DFT results

* anatase TiO$_2$, substitutional S on the O site (S$_{O}$): r2SCAN meta-GGA d$_{min}$(S–O), q = +6 1.54 Å, sulfur displacement from the lattice site in the +6 charge state 1.98 Å, d$_{min}$(S–Ti), q = 0 2.27 Å, sulfur displacement from the lattice site in the 0 charge state 0.71 Å
* the reaction CCHCHCHC* → CHCHC* + CHC* on Si-terminated Mo3Si(110): harmonic transition-state theory on rev-vdW-DF2 (remark: this method missed its lab check on barriers) log10 of the forward rate coefficient in s⁻¹ at 200 °C 0.4, log10 of the forward rate coefficient in s⁻¹ at 300 °C 2.5, log10 of the forward rate coefficient in s⁻¹ at 400 °C 4.0, log10(k$_{rev}$/s⁻¹) at 300 °C, per site at unit coverages 2.0
* CdTe in F-43m, 90° Shockley partials, dislocation with b = 1/6⟨112⟩ lying along ⟨110⟩ in the (111) slip plane, lowest-lying core structure located, periodic dipole model, 21 Å between cores: HSE06 on r2SCAN geometries (remark: this method missed its lab check; the cell has little or no gap, so it may not be converged; may be wrong, to judge by measurements) topmost filled level over both cores, measured from the top of the bulk valence band, at a bulk gap of 1.52 eV 1.12 eV, lowest empty electronic level of the two cores, referenced to the bulk E$_v$ (E$_g$,bulk = 1.52 eV) 1.36 eV
* initially bare amorphous InGaZnO$_4$ surface after substitution of 2 Br for each of 3.4 O atoms per nm², removal of one surface atom as InBr3(g), lateral cell area of 1.16 nm²: r2SCAN+rVV10 (remark: not checked against measurements; a rebuilt layer, which a real surface needn't reach; an upper bound; one patch of a glass that a learned potential made) removal energy at the easiest site found, with any ligands taken from the surface 4.15 eV
* the gas-phase dissociation CH2OMe → CH3OCH + H, parent molecule: methoxymethyl radical: r2SCAN-D4//ωB97X-D3(BJ) (remark: not checked against measurements) BDE(0 K) 3.69 eV
* hydrolytic Si–N scission mediated by aqueous H$_3$PO$_4$ in a Si(NH$_2$)$_3$-N(SiH$_3$)$_2$ cluster representing silicon nitride, 1 M etchant, 3 more waters treated explicitly, associative channel: ωB97M-V/C-PCM//B3LYP-D4 (remark: this method missed its lab check; probably overstates the barrier, as another protonated group would leave first; ωB97M-V's Si-N barriers are far below those from measured etch rates) ΔG‡(25 °C, largest rise from reactants or any earlier minimum, incl. off-path) 103.8 kJ mol⁻¹, log10 k (Eyring, per bond, k in s⁻¹, 25 °C, 1 M etchant) -5.4
* alpha-quartz SiO2 in P3221, Mg on Si's site next to Mg on Si's site, charge 0, atom: Mg with 4 O at 1.88 to 2.16 Å, part of the defect: PBEsol ΔSCF on r2SCAN geometries (remark: such values missed their lab check, which had only other elements; the frozen core may make Mg's shifts 10 to 20% too large) ΔE$_B$(Mg 2p) relative to Mg_Si (q = -2) 4.15 eV
* first intermediate in the aqueous cleavage of the Si-N bond of Si(NH2)F2-N(SiH3)2 (a cluster model of silicon nitride) by F⁻, 3 further explicit waters, etchant at 1 mol/L, associative path; at this point: adduct: B3LYP-D4/C-PCM internuclear distance of the scissile Si–N bond to the leaving group 1.755 Å
* dissociation of gaseous SeCl into Se and Cl atoms: ωB97M-V//ωB97X-D3(BJ) (remark: not checked against measurements) BDE(0 K) 2.72 eV
* Co-for-S substitution in a freestanding 2H-phase WS$_2$ monolayer: HSE06 hybrid DFT (remark: may be a broken-symmetry spin state; such sites, shapes and spins missed their lab check) net magnetic moment from spin at q = 0 1 Bohr magnetons
* gaseous SiF3(OSiMe3), name: trifluoro(trimethylsiloxy)silane: binary-encounter-Bethe (BEB) theory on Hartree-Fock orbitals with an ωB97M-V threshold (remark: not checked against measurements) total electron impact ionisation cross-section at 100 eV 16.7 Å², total electron impact ionisation cross-section at 200 eV 14.1 Å², total electron impact ionisation cross-section at 500 eV 8.66 Å², total electron impact ionisation cross-section at 1000 eV 5.35 Å²
* Ia-3 In$_2$O$_3$ containing 1.9×10²¹ Sb atoms/cm³ in place of 6.25% of the In atoms, uncharged dopants in a regular array, each next to 6 oxygen atoms, r2SCAN lattice as before doping, SOC ignored: TASK on r2SCAN geometries (remark: not checked against measurements) theoretical ⟨E⟩ − E$_v$ of the impurity band in the bandgap 2.44 eV, theoretical bottom of the impurity band in the band gap, measured from the valence band maximum 1.79 eV, theoretical in-gap impurity band top (VBM = 0) 2.60 eV, filling factor of the impurity band within the energy gap 100 %, fraction of the in-gap impurity band localized on Sb 32 %, weight of the in-gap impurity band on the neighbors of Sb 50 %